First-principles data

formula & space group & system & method & remark & result \\
\hline
α-Si3N4 & P31c & Na on Si's site, on the 6c site with 4 N neighbours at a mean 1.74 Å & r2SCAN with HSE06 band edges & an unsure finite-size correction; the host's gap may be too narrow & E(2−/3−) - E_VBM 3.38 eV; E_CBM - E(2−/3−) 2.75 eV \\
diamond cubic Si & Fd-3m & interstitial Zn, in its lowest form at each charge & r2SCAN & - & E(2+/+) - E_VBM 0.00 eV; pressure dependence of the (+2/+1) level above E_V, d(E_T − E_V)/dP -2 meV/GPa; pressure coefficient of E_C − ε(+2/+1) -15 meV/GPa \\
monoclinic InGaZnO₄ & P2/m, no. 10 & Re at the Ga position, cation-ordered structure, total magnetic moment 2 μB for q = +2 and 3 μB for q = +1 & HISS & this method missed its lab check & E(2+/+) - E_VBM 3.22 eV; E_CBM - E(2+/+) 0.83 eV \\
4H-SiC & - & Se at the C position, global-minimum configuration found for each charge state & HSE06 & not checked against measurements & E(+/0) - E_VBM 2.70 eV; pressure dependence of the (+1/0) level above E_V, d(E_T − E_V)/dP 5 meV/GPa; pressure coefficient of E_C − ε(+1/0) -3 meV/GPa \\
monoclinic HfO2 & P21/c & interstitial Fe & DD-RSH-CAM & a lower state may be missing; less sure for a partly filled d or f shell; this method missed its lab check & E(0/2−) - E_VBM 6.30 eV; E_CBM - E(0/2−) 0.48 eV \\
alpha-Al₂O₃ & R3̄c, no. 167 & interstitial C atom, N↑ − N↓ equivalent to 0 μB at q = +4 and 1 μB at q = +3, higher-lying local minimum at q = +3 & DD-r2SCAN & the same atoms are lower as another defect; an unsure charge correction & E(4+/3+) - E_VBM 6.98 eV; E_CBM - E(4+/3+) 3.17 eV \\
sinoite (Si₂ON₂) & - & Pt at the Si position & G₀W₀@r2SCAN + r2SCAN relaxation energies & spin-orbit coupling matters here, and is left out; less sure for a partly filled d or f shell; an unsure finite-size correction; the host's gap may be too narrow; not converged with the cell's size; not checked against measurements & E(2−/3−) - E_VBM 5.02 eV; E(3−/4−) - E_VBM 6.30 eV \\
vacancy of S in free-standing monolayer MoS2 (2H) under 2% biaxial compression & - & - & r2SCAN+rVV10 + SOC & such values missed their lab check & E(0/−) - E_VBM 1.59 eV; E_CBM - E(0/−) 0.33 eV; vacuum-aligned ε(0/-1) -4.44 eV \\